Simulation summary

compound	symmetry	case	functional	result
SnTaS<sub>2</sub>Se<sub>2</sub>	P3m1	-	rev-vdW-DF2	electronic density of states near the Fermi level (within about 0.2 eV) 0.498 states/eV per atom
WTiO<sub>4</sub>	Cmmm	under uniaxial strain of +1% in the [010] direction	PBE	electronic density of states near the Fermi level (within about 0.2 eV) 0.624 states/eV per atom; strain-induced change in total energy 1.211 meV per atom; uniaxial normal stress (compression negative) 3.755 GPa